Calculated properties

With r²SCAN, we obtain for Ga<sub>2</sub>MgSc<sub>3</sub> (P-3m1) (remark: metallic, and in good metals electrons carry most of the heat) a bulk-to-shear modulus ratio of 1.84, a speed of sound (longitudinal) of 5.46 km s⁻¹, a S-wave velocity V<sub>S</sub> of 3.06 km s⁻¹, an average sound velocity of 3.41 km s⁻¹, a T<sub>Debye</sub> of 376 K and a κ<sub>min</sub> of 0.88 W/(m K).
With r²SCAN, we obtain for GaIn<sub>4</sub>Ag (I4/mcm) (remark: metallic, and in good metals electrons carry most of the heat) a bulk-to-shear modulus ratio of 11.7, a speed of sound (longitudinal) of 2.72 km s⁻¹, a S-wave velocity V<sub>S</sub> of 0.75 km s⁻¹, an average sound velocity of 0.86 km s⁻¹, a T<sub>Debye</sub> of 89 K and a κ<sub>min</sub> of 0.29 W/(m K).
Calculations on ScIr6Al5 (Immm) with r²SCAN (remark: metallic, and in good metals electrons carry most of the heat) yield a bulk-to-shear modulus ratio of 1.98, a speed of sound (longitudinal) of 5.47 km s⁻¹, a S-wave velocity V<sub>S</sub> of 3.00 km s⁻¹, an average sound velocity of 3.35 km s⁻¹, a T<sub>Debye</sub> of 415 K and a κ<sub>min</sub> of 1.1 W/(m K).
With r²SCAN, we obtain for Al<sub>4</sub>Ga<sub>4</sub>Ba<sub>3</sub> (Immm) (remark: metallic, and in good metals electrons carry most of the heat) a bulk-to-shear modulus ratio of 1.39, a speed of sound (longitudinal) of 4.42 km s⁻¹, a S-wave velocity V<sub>S</sub> of 2.68 km s⁻¹, an average sound velocity of 2.96 km s⁻¹, a T<sub>Debye</sub> of 296 K and a κ<sub>min</sub> of 0.61 W/(m K).